r²SCAN+rVV10 predicts that glassy Si-C-H (38 at.% C and 10 at.% H, balance Si, 2.221 g/cm3) (remark: a learned potential made the glass) has a modulus of elasticity of 139 GPa, a mean bond distance of 1.985 Å, an energy of formation of 0.235 eV atom⁻¹ and a scalar pressure of -5.7 GPa.

r²SCAN+rVV10 predicts that glassy Hf₀.₇₁Al₀.₁₆Ta₀.₀₈Zr₀.₀₅O₁.₉₆ (remark: a learned potential made the glass) has a density (d) of 8.434 g/cc, a modulus of elasticity of 147 GPa, an average cation CN of 6.11, a mean bond distance of 2.063 Å and an energy of formation of -3.59 eV atom⁻¹.

r2SCAN meta-GGA gives glassy Al₀.₄₁Hf₀.₃₆Si₀.₂₃O₁.₇₉₅ (remark: a learned potential made the glass) a static relative permittivity of 10.4.

r²SCAN with HSE06's shift predicts that glassy Si₀.₆₃Mg₀.₃B₀.₀₇O₁.₆₆₅ (remark: a learned potential made the glass) has a calculated Tauc-plot optical bandgap of 6.41 eV and an index of refraction at 633 nm of 1.540.

r2SCAN meta-GGA gives glassy Si-H-C (34 at.% H and 29 at.% C, balance Si, 2.131 g/cm3) (remark: a learned potential made the glass) a static relative permittivity of 7.78.

r2SCAN meta-GGA gives amorphous Mo57Al28W15 (remark: a learned potential made the glass) a density (d) of 9.470 g/cc, an average coordination number of 12.6, a mean bond distance of 2.829 Å and an energy of formation of 0.121 eV atom⁻¹.

r2SCAN meta-GGA gives glassy silicon tantalum scandium oxynitride (Ta/(Si+Ta+Sc) = 0.31, Sc/(Si+Ta+Sc) = 0.11, N/(N+O) = 0.3) (remark: a learned potential made the glass) a ΔEf of -2.35 eV atom⁻¹.

r²SCAN+rVV10 gives glassy silicon aluminum oxynitride (Al/(Si+Al) = 0.36, N/(N+O) = 0.55) (remark: a learned potential made the glass) a density (d) of 2.966 g/cc, a modulus of elasticity of 182 GPa, an average cation CN of 4.10, a mean bond distance of 1.756 Å and an energy of formation of -1.94 eV atom⁻¹.